Computed values

Ba2PtAgN in P4/mmm / PBEsol / resistivity times mean free path, ρλ (in the basal plane): 27.60 10⁻¹⁶ Ω m² / resistivity times mean free path, ρλ (along c): 14.68 10⁻¹⁶ Ω m² / Poisson's ratio (Hill average): 0.293 / longitudinal speed of sound in a polycrystal: 3.622 km/s / transverse speed of sound in a polycrystal: 1.961 km/s / elastic Debye temperature: 223.3 K
BaGaSi in P-6m2, same cell size and shape as BaCuSi / r2SCAN+D3(BJ) / resistivity times mean free path, ρλ (in the basal plane): 16.91 10⁻¹⁶ Ω m² / resistivity times mean free path, ρλ (along c): 53.77 10⁻¹⁶ Ω m²
Ti2MoAu in P4/mmm / r2SCAN / resistivity times mean free path, ρλ (in the basal plane): 9.818 10⁻¹⁶ Ω m² / resistivity times mean free path, ρλ (along c): 12.28 10⁻¹⁶ Ω m²
GaSbAs2 in R-3m, same cell size and shape as GaAlAs2 / SOGGA / resistivity times mean free path, ρλ (in the basal plane): 8.972 10⁻¹⁶ Ω m² / resistivity times mean free path, ρλ (along c): 8.092 10⁻¹⁶ Ω m²